{"compound": "H3O⁺-assisted cleavage of the B–O bond by HF in water for the B(OH)2-OB(OH)2 cluster model of B2O3", "system": "1 M pre-complexed etchant, +3 explicit H2O, associative route, alternative to the lowest route found", "method": "ωB97M-V/C-PCM//B3LYP-D4", "remark": "this method missed its lab check", "Gibbs free energy barrier at 25 °C (largest rise from the reactants or any preceding minimum) [kJ mol⁻¹]": 55.0}
{"compound": "bare Ru(0001)", "system": "reaction Ru(EtCp)2 → C14H17Ru* + H* (by C-H scission; Ru(EtCp)2 = bis(ethylcyclopentadienyl)ruthenium) at a full inhibitor layer of diethyl disulfide (bound by Et2S2 → 2 C2H5S*; 2.5 per nm²), less one molecule per cell,, 1.57 nm² cell, gas at 10 Pa", "method": "transition-state theory on rev-vdW-DF2//r²SCAN+rVV10", "remark": "not checked against measurements; with estimated vibrations", "activation energy of the reaction from the adsorbed state, from the local Arrhenius slope at 250 °C [eV]": 0.16, "common logarithm of the forward reaction rate coefficient (per second, from the adsorbed state) at 250 °C": 11.3, "log10 of the back-reaction rate constant in s⁻¹ at 250 °C": 5.3, "log10 of the probability of reaction per gas-surface collision at 250 °C": 0.0}